Simulation summary

Be-doped wurtzite ZnO with Be on 41.7% of cation sites, zero stress, single Zn28Be20O48 SQS, lowest-energy unconstrained switching path found, 48 f.u. reversed by HSE06 on r2SCAN+rVV10 geometries => calculated band gap (at the transition state) 3.9 eV
polar orthorhombic Hf0.5Zr0.5O2 whose cation sites are 12.5% La and 6.25% Si, with 3.12% of the O sites vacant to compensate, 0 GPa, Hf13Zr13La4Si2O62 quasirandom supercell, single configuration by PBEsol (remark: not checked against measurements) => calculated band gap (counting any defect levels) 3.7 eV
zinc blende Al0.75Sc0.25N doped with 4.17% Y on the cation sites, 0 GPa, Al34Sc12Y2N48 quasirandom supercell, single configuration by HSE06 on r2SCAN+rVV10 geometries (remark: this method missed its lab check) => calculated band gap (counting any defect levels) 3.9 eV
Pbca-phase Hf0.5Zr0.5O2:Ge (Ge on 6.25% of cation sites) containing uncompensated vacancies on 3.12% of O sites, 0 GPa, Hf15Zr15Ge2O62 quasirandom supercell, single configuration by HSE06 on r2SCAN+rVV10 geometries (remark: not checked against measurements) => calculated band gap (counting any defect levels) 3.8 eV
wurtzite Al0.75Sc0.25N co-doped with Hf on 2.08% of cation sites and C on 2.08% of anion sites, 0 GPa, Al35Sc12HfCN47 quasirandom supercell, single configuration by LDA (remark: the same calculation in HSE06 missed its lab check) => calculated band gap (counting any defect levels) 2.7 eV
polar Pca2₁ phase of ZrO2 with 3.12 cat.% Si, zero stress, one Zr31SiO64 SQS supercell, coherent switching, oxygen moving across the cation planes, Pbcm pathway by HSE06 on r2SCAN+rVV10 geometries => calculated band gap (at the transition state) 5.3 eV
polar Pca2₁ phase of Hf0.5Zr0.5O2 with 6.25 cat.% Ce, Hf15Zr15Ce2O64 SQS (one configuration), (001) film strained biaxially by -1%, collective polarization reversal, o-t-o path by HSE06 on r2SCAN+rVV10 geometries => calculated band gap (at the transition state) 4.2 eV
polar Pca2₁ phase of HfO2 with 6.25 cat.% Ti, lattice-matched to the polar phase's (001) plane under -1% biaxial strain, own minimum-energy orientation, cation disorder from a single Hf30Ti2O64 SQS by HSE06 on r2SCAN+rVV10 geometries (remark: not checked against measurements) => calculated band gap (counting any defect levels) 4.7 eV
antiparallel bilayer of WS2 in AbA BaB stacking, stacking sequence read from the bottom up, capital letters denote anions by LDA (remark: not checked against measurements) => calculated band gap 1.3 eV
Ga-substituted Al0.75Sc0.25N in the layered hexagonal phase, kept flat, with Ga at 33.3% cation-site occupancy, 0 GPa, Al20Ga16Sc12N48 quasirandom supercell, single configuration by HSE06 on r2SCAN+rVV10 geometries (remark: this method missed its lab check) => calculated band gap (counting any defect levels) 3.3 eV
zinc blende Al0.75Sc0.25N doped with 50% Ga on the cation sites, 0 GPa, Ga24Sc12Al12N48 quasirandom supercell, single configuration by PBEsol (remark: the same calculation in HSE06 missed its lab check) => calculated band gap (counting any defect levels) 2.8 eV
La-doped wurtzite Al0.75Sc0.25N with La on 12.5% of cation sites, 0 GPa, Al30Sc12La6N48 quasirandom supercell, single configuration by HSE06 (remark: this method missed its lab check) => calculated band gap (counting any defect levels) 3.6 eV
Ruddlesden-Popper Sr3Ti2O7 with 2 Sn for Ti in 2 formula units, lowest arrangement found, stress-free, space group P21/m by PBEsol (remark: not checked against measurements) => calculated band gap 3.4 eV
wurtzite AlN with Lu on 16.7% of the cation sites, (0001) film at +2% biaxial strain, one quasi-random Al40Lu8N48 cell, uniform polarization reversal through the layered hexagonal structure by HSE06 on r2SCAN+rVV10 geometries => calculated band gap (at the transition state) 3.4 eV
wurtzite AlN with La on 8.33% of the cation sites, (0001) film at -1% biaxial strain, one quasi-random Al44La4N48 cell by HSE06 on r2SCAN+rVV10 geometries (remark: this method missed its lab check) => calculated band gap (counting any defect levels) 4.3 eV
(Sc, Nb) co-doped SrHfO3 perovskite (1 Sc and 1 Nb on Hf sites per 8 f.u.), most stable ordering identified (P-1), optimized at zero stress by DD-PBE0 on r2SCAN+rVV10 geometries (remark: not checked against measurements) => calculated band gap 5.1 eV
aluminum- and phosphorus-doped TiO2 anatase (1 Al and 1 P in place of titanium in 16 formula units), lowest-energy configuration found, zero stress, space group P1 by DD-PBE0 on r2SCAN+rVV10 geometries (remark: not checked against measurements) => calculated band gap 3.6 eV
vacancy-compensated Lu-doped Pca2₁ ZrO2, Lu on 18.8% of cation sites and vacancies on 4.69% of O sites, 0 GPa, Zr26Lu6O61 quasirandom supercell, single configuration by HSE06 (remark: not checked against measurements; the polar phase is strongly distorted) => calculated band gap (counting any defect levels) 5.2 eV
polar orthorhombic HfO2 whose cation sites are 3.12% Al and 3.12% Sc, with 1.56% of the O sites vacant to compensate, stress-free cell, one SQS of composition Hf30AlScO63, uniform +P to -P reversal, polar ↔ spacer layers by HSE06 on r2SCAN+rVV10 geometries (remark: another path to the same state is lower) => calculated band gap (at the transition state) 5.4 eV
(Ca, Zr)-codoped w-AlN with Ca on 8.33% and Zr on 8.33% of cation sites, zero stress, single Al40Ca4Zr4N48 SQS, lowest-energy unconstrained switching path found, 48 f.u. reversed by HSE06 on r2SCAN+rVV10 geometries => calculated band gap (at the transition state) 3.6 eV
180° domain wall of (010) orientation in ZrO2 in its polar orthorhombic Pca2_1 structure, with the tetragonal pattern reversed and the polar layers shifted by half a cell, at +1% biaxial strain across the polar axis by r2SCAN+rVV10 (remark: not checked against measurements) => calculated band gap (of a single domain, on the supercell's k-mesh) 4.4 eV, calculated band gap (with the walls, on the supercell's k-mesh) 4.2 eV, valence band edge relative to a single domain's 0.07 eV, conduction band edge relative to a single domain's -0.12 eV
Sn-doped rutile TiO2 (1 Sn replacing Ti in 8 formula units), pseudomorphic (101) layer on RuO2, P-1 symmetry by DD-PBE0 on r2SCAN+rVV10 geometries (remark: not checked against measurements; for one orientation of the dopants) => calculated band gap 3.2 eV
180° polarization domain wall on (10-10) in wurtzite-structure BN, IDB* boundary on {10-10}, +4% equibiaxial strain ⊥ c by r2SCAN+rVV10 (remark: not checked against measurements; small changes of the gap are unreliable) => calculated band gap (of a single domain, on the supercell's k-mesh) 6.0 eV, calculated band gap (with the walls, on the supercell's k-mesh) 5.9 eV, valence band edge relative to a single domain's 0.01 eV, conduction band edge relative to a single domain's -0.10 eV
rocksalt-structured GaN with substitutional In at a cation fraction of 41.7%, 0 GPa, Ga28In20N48 quasirandom supercell, single configuration by HSE06 on r2SCAN+rVV10 geometries (remark: this method missed its lab check) => calculated band gap (counting any defect levels) 1.9 eV